How well do first-principles methods describe Eu2TiO4 (I4/mmm)?

Lattice constant a. Experiment gives 3.883 Å (K2NiF4 type). Calculations give 3.824 Å with LDA.

Lattice constant c. Experiment gives 12.532 Å (K2NiF4 type). Calculations give 12.04 Å with LDA.